DFT results

| formula | symmetry | functional | remark | CBM effective mass [m_0] |
|---|---|---|---|---|
| monoclinic In$_4$Al$_2$AsPSb$_4$ | C2, monoclinic | r²SCAN | - | 0.05 |
| monoclinic ordered Ba$_{0.5}$Sr$_{0.5}$In$_2$O$_4$ | Pm, monoclinic | r²SCAN | - | 0.32 |
| TiSiO4 | P2/c | GGA-PBEsol | - | 1.53 |
| trigonal YGa$_4$ScN$_6$ | P3m1, trigonal | LDA | - | 0.22 |
| rhombohedral YZn$_3$InO$_6$ | R3m, rhombohedral | GGA-PBEsol | - | 0.19 |
| ScInAl2N4 | P2/m | HSE | - | 0.54 |
| trigonal La$_4$Y$_2$O$_9$ | P$\bar{3}$m1, trigonal | r²SCAN | - | 1.17 |
| cubic LiZrPdGa | F$\bar{4}$3m, cubic | r²SCAN | - | 1.14 |
| rhombohedral HfTeHBr | R3m, rhombohedral | rVV10 | - | 0.51 |
| SnGeSeTe | Pmn21 | r2SCAN+rVV10 | - | 0.24 |
| MnSnF6 | Fm-3m | AM05 | not the ground state | 0.56 |
| Ca2NbN3 | C2/c | r2SCAN+D3(BJ)-ATM | - | 0.53 |
| monoclinic ordered CuGaS$_{0.5}$Se$_{1.5}$ | C2, monoclinic | HSEsol | - | 0.13 |
| monoclinic Sr$_2$LaTaO$_6$ | C2/m, monoclinic | GGA-PBEsol | - | 0.76 |
| monoclinic SnBrI$_3$ | P2$_1$, monoclinic | LDA | doubtful | 0.48 |
| Lu2Sc2N2O3 | Cm | r²SCAN | - | 1.01 |